Simulation summary

| Formula | Space group | Method | CIE L* | CIELAB a* | b* | C* value in CIELAB color space |
|---|---|---|---|---|---|---|
| Mg6MnCrO8 | P4/mmm | r2SCAN+U | 30 | -1 | -6 | 6 |